First-principles data

Task: estimate the r2SCANh result for fergusonite LaNbO₄.
Answer: energy given off on taking up solid Si 1.35 eV per Si atom